Task: estimate the r2SCAN molecular dynamics result for the recoil ejection of F from the surface of initially clean Ge(100)-p(2×2) (asymmetric dimers) with 7.8 F/nm² added (F knocked outward at 0° to the surface normal, no atom higher, 1 F-Ge bond to the substrate, 1.28 nm² supercell at 0 K) (remark: this method missed its lab check on differences between elements' cohesive energies; from the kinematics of one elastic head-on hit from behind, so not a sputtering threshold).
Answer: lowest helium ion kinetic energy that can impart the threshold recoil 9.29 eV, lowest neon ion kinetic energy that can impart the threshold recoil 5.34 eV, lowest argon ion kinetic energy that can impart the threshold recoil 6.11 eV, lowest krypton ion kinetic energy that can impart the threshold recoil 8.86 eV, lowest xenon ion kinetic energy that can impart the threshold recoil 12.1 eV and threshold electron energy for knock-on ejection 44.3 keV